DFT results

Hf2S [P-3m1]; optPBE-vdW; volume: 20 Å³ per atom
triclinic ScBiS₂ [No. 1]; r2SCAN meta-GGA; incompressibility: 43 GPa
monoclinic Na₃Ag₂AuF₆ [No. 12], +1.6% biaxial strain in the (001) plane; r2SCANh; calculated minimum direct band gap: 3.266 eV
tetragonal Cs₅AuO₂Te [No. 123]; DFT (PBEsol) (remark: doubtful); conduction-band effective mass: 0.56 mₑ
trigonal Cd₃Zn₃SeTe₅ [No. 156], +3% uniaxial strain along [0001], other dimensions held; r2SCAN meta-GGA; calculated minimum direct band gap: 0.633 eV
dolomite-type Cd₀.₅Mg₀.₅CO₃ [No. 148]; r2SCAN+D4; static dielectric constant κ: 8
InAl4AsSb4 [R3m], -0.75% uniaxial strain along [11-20]; r2SCAN meta-GGA; unit-cell parameter a: 4.351 Å; c-axis length: 53.45 Å; ρ_calc: 4.483 g/cc; ⟨d_NN⟩: 2.625 Å; minimum distance from Sb to its nearest neighbors: 2.655 Å; distance from antimony to the furthest atom in its first coordination sphere: 2.816 Å
1T-ZrTe2 [P-3m1], +3% uniaxial strain along [11-20]; LDA (VWN); electronic DOS in a window of about ±0.2 eV centered on the Fermi energy: 0.307 states/eV per atom; Fermi velocity averaged over the Fermi surface: 4.088 10⁵ m/s